According to r²SCAN+U, CoHfF6 (R-3, rhombohedral) has a V/N of 14.8 Å³/atom.